Task: estimate the LDA result for PbSiS2Se2 [C2] (remark: doubtful: it relaxed to a cell whose proportions differ from the given one's by over 8%).
Answer: lowest optical phonon frequency at Γ (imaginary shown as negative) 34.28 cm⁻¹

Q: What does r2SCAN give for Zr3GeO8 [I-42m] (shear strain of +1.5% between the [001] and [110] directions)?
A: The lowest optical phonon frequency at Γ (imaginary shown as negative) is 133.5 cm⁻¹, the orientationally averaged electronic relative permittivity ε_r,∞ is 4.783 and the zero-frequency electronic refractive index (directional average) is 2.187.

Q: What does PET-OMAD-S (machine-learned potential) give for LaY3Sb2Se2 [Pm] (-1.5% biaxial strain in the (100) plane, other dimensions held)?
A: The lowest optical phonon frequency at Γ (imaginary shown as negative) is 53.36 cm⁻¹.

Task: estimate the r2SCAN result for Nb2W3Mo4 intermetallic [P-3m1].
Answer: lowest optical phonon frequency at Γ (imaginary shown as negative) 118.8 cm⁻¹

Q: What does PBEsol give for Sc3Rh3Ge2Si [P-62m]?
A: The lowest optical phonon frequency at Γ (imaginary shown as negative) is 73.76 cm⁻¹.

Task: estimate the PET-OMat-S (machine-learned potential) result for the silver zinc indium sulfide AgZnInS3 [Cm] (lattice parameters set to AgCdInS3 values).
Answer: lowest optical phonon frequency at Γ (imaginary shown as negative) 44.08 cm⁻¹

Task: estimate the optB88-vdW result for WZrS2Se2 [P3m1] (biaxially strained by +1.6% in the (0001) plane).
Answer: lowest optical phonon frequency at Γ (imaginary shown as negative) 19.04 cm⁻¹

Q: What does PBEsol give for the cesium bismuth sulfide CsBiS2 [R-3m]?
A: The lowest optical phonon frequency at Γ (imaginary shown as negative) is 43.53 cm⁻¹, the orientationally averaged electronic relative permittivity ε_r,∞ is 7.963, the orientation-averaged phonon thermal conductivity at 300 K is 1.734 W m-1 K-1, the lattice contribution to the thermal conductivity normal to the c axis at 300 K is 1.869 W m-1 K-1, the c-axis lattice thermal conductivity at 300 K is 1.463 W m-1 K-1 and the average κ_L at 300 K (isotopically pure) is 1.734 W m-1 K-1.

Q: What does PET-OMAD-S (machine-learned potential) give for Tl4Pt2S2TeSe [Cm] (on the lattice of Cs4Pt2S2TeSe)?
A: The lowest optical phonon frequency at Γ (imaginary shown as negative) is 15.49 cm⁻¹.

Q: What does PET-OMAD-S (machine-learned potential) give for Mg4Sn3GeP8 [P1]?
A: The lowest optical phonon frequency at Γ (imaginary shown as negative) is 59.59 cm⁻¹.

Q: What does PET-OMat-S (machine-learned potential) give for MgLa2Al7 intermetallic [P-4m2]?
A: The lowest optical phonon frequency at Γ (imaginary shown as negative) is 57.64 cm⁻¹.

Q: What does HSE06 give for CuYSn intermetallic [P6_3mc]?
A: The lowest optical phonon frequency at Γ (imaginary shown as negative) is 100.5 cm⁻¹.

Task: estimate the HSE06+D3(BJ) result for LuBiO2I2 [P4mm].
Answer: lowest optical phonon frequency at Γ (imaginary shown as negative) 53.35 cm⁻¹

Task: estimate the r2SCAN result for the rubidium barium bismuth antimonide Rb2Ba2BiSb [P-4m2].
Answer: lowest optical phonon frequency at Γ (imaginary shown as negative) 25.18 cm⁻¹

Q: What does PBEsol give for Fe2Pt intermetallic [Cmmm]?
A: The lowest optical phonon frequency at Γ (imaginary shown as negative) is 100.1 cm⁻¹.

Task: estimate the HSE06 result for La2PdCu intermetallic [Amm2].
Answer: lowest optical phonon frequency at Γ (imaginary shown as negative) 75.15 cm⁻¹